Calculated properties

r2SCAN+rVV10 predicts that a C atom (in C16H40N4Ta, which has no bond to the surface; bonded to N and 3 C) of reacted Ta(NtBu)(NEt2)3 (turned into C16H40N4Ta (with H from the slab, with no bond to the surface)) on OH/NH-terminated β-Si3N4(0001) with 6.0 OH nm⁻² and 6.0 NH nm⁻² (adsorption density 0.67 nm⁻²) (remark: the surface is metastable, as it has a lower form; other products may be lower) has a bonded C–N distance of 1.44 Å, an interatomic distance between bonded C atoms of 1.53 Å and a height relative to the topmost heavy atom of the surface before adsorption of 6.5 Å. DD-PBE0 on HSE06 geometries predicts that Na_Al in wurtzite aluminum nitride (space group P63mc) (charge +1, spin 3/2, about C3v symmetry, nucleus: Na with 4 N at 2.19 to 2.22 Å, part of the defect, 2.19 Å from the atom with the most spin) has an e²qQ/h for ²³Na of -2.14 MHz and a ∫(ρ↑ − ρ↓) dV over the atom's Voronoi cell of 0.077 electrons. ωB97X-D3(BJ) predicts that the gas-phase ligand exchange Ir(EtCp)(cod) + AlH3 → IrH(cod) + AlH2(EtCp) (cod: 1,5-cyclooctadiene) has a TS entropy at 298 K and 1 bar relative to separated reactants (singlet pathway, step 1 of 2) of -164.5 J/(mol K) and a ZPE(TS) − ΣZPE(separated reactants) for step 1 of 2 on the singlet path of 6.6 kJ mol⁻¹. rev-vdW-DF2//r2SCAN+rVV10 predicts that the etch step (*Si)SnF3 → *SiF + SnF2(g) (SnF2 leaving; once the site has reacted with 2 F2; Sn in place of the reacting Si atom) on silicon (100) surface in the 2×1 reconstruction with one fluorine atom at each end of every dimer (simulation cell of 1.18 nm²) (remark: r2SCAN+rVV10 missed its lab check on barriers) has a reaction barrier height of 0.31 eV and a largest forward energy span between any two states of the reaction profile, including desorption of 1.02 eV. rev-vdW-DF2 predicts that CH3 adsorbate on Al/Ni-terminated NiAl(110) with a preadsorbed iPr-dad density of 1.2 nm⁻² (1.64 nm² cell, iPr-dad: 1,4-diisopropyl-1,4-diazabutadiene) (remark: this method missed its lab check on clean surfaces) has an E_ads (negative if bound) of -1.69 eV. DD-PBE0 on HSE06 geometries gives Pt_Sn in rutile tin dioxide (space group P42/mnm) (charge +1, spin 1/2, about D2h symmetry, nucleus: Sn with 6 O at 2.05 to 2.16 Å, 3.73 Å from the atom with the most spin, mean of 4 alike) a ∫(ρ↑ − ρ↓) dV over the atom's Voronoi cell of -0.002 electrons. r2SCAN predicts that an O atom (bonded to 3 Ga; 2.84 Å from the defect) at an O vacancy with one H 3.2 Å away (charge -1; as H on metal; the missing O was bonded to 3 Ga; the metals nearest to the vacant site are Ga at 1.6 Å, In at 1.8 Å, Ga at 2.1 Å, Ga at 3.1 Å and Ga at 3.4 Å) in amorphous indium-gallium oxide (1:5 In:Ga) (remark: such values missed their lab check; a learned potential made the glass; metals trap two of the electrons, and in HSE06 such forms are almost never as stable as charge +1) has an oxygen-17 quadrupolar coupling C_Q of 6.67 MHz and a ηQ of 0.58. r2SCAN predicts that an O atom (bonded to 1 In and 2 Zn; 3.96 Å from the defect) at interstitial H (charge -1; as a hydroxyl; nearest metals Zn at 2.4 Å, In at 2.5 Å, Zn at 2.7 Å, In at 2.9 Å and In at 3.0 Å) in amorphous 2:1:2 indium-gallium-zinc oxide (remark: such values missed their lab check; a learned potential made the glass; it may ionize in a larger cell; metals trap two of the electrons, and in HSE06 such forms are almost never as stable as charge +1) has an oxygen-17 quadrupolar coupling C_Q of 5.21 MHz and a ηQ of 0.55. rev-vdW-DF2 with HSE06 band edges gives Ag on Li's site in ferroelectric LiNbO3 (space group R3c) (with the pure elements as reservoirs) (remark: not checked against measurements) a defect formation energy E^f for a mid-gap Fermi level of 4.25 eV and a defect charge state q (EF at midgap) of 0.00 e. r2SCAN gives an O atom (neighbours Ga at 1.88 Å (which has 4 O), Zn at 1.94 Å (4 O), Zn at 2.05 Å (4 O), Zn at 2.27 Å (4 O); 2.79 Å from the defect) at an O vacancy (charge +2; the missing O was bonded to 4 Zn; nearest metals Zn at 2.1 Å, Zn at 2.6 Å, Zn at 2.7 Å, Zn at 2.8 Å and Zn at 3.4 Å) in amorphous Ga-Zn oxide (Ga:Zn = 1:5) (remark: such values missed their lab check; a learned potential made the glass) an oxygen-17 quadrupolar coupling C_Q of 3.03 MHz and a ηQ of 0.64. r2SCAN on r2SCAN+rVV10 geometries predicts that a surface Hf atom (bonded to 7 O; 1.6 Å below the adsorbate-free surface's top heavy atom) beside intact adsorbed GeCl4 on hydroxylated monoclinic HfO2(-111) surface (2.3 terminal OH/nm², 2.3 bridging OH/nm²) (adsorption density 0.76 nm⁻²) (remark: at best metastable, as a reacted form is lower) has a Hf Bader charge (ground state) of 2.69 e and an atoms-in-molecules (AIM) charge on Hf with the core vacancy present and its charge counted of 2.83 e. binary-encounter-Bethe (BEB) theory on G0W0 levels//ωB97X-D3(BJ) gives gaseous YCl3(OMe2) (name: trichloro(dimethyl ether)yttrium) (remark: not checked against measurements) a total electron-impact ionization cross section at 12 eV of 0.488 Å², a total electron-impact ionization cross section at 15 eV of 3.61 Å², a total electron-impact ionization cross section at 20 eV of 8.66 Å², a total electron-impact ionization cross section at 30 eV of 15.6 Å², a total electron-impact ionization cross section at 50 eV of 21.2 Å² and a total electron-impact ionization cross section at 70 eV of 22.2 Å².